hexagonal MnS (space group #186), 2 GPa / LDA (remark: doubtful: it includes the strain energy of another functional's geometry) / enthalpy relative to the NiAs type structure 111.2 meV/atom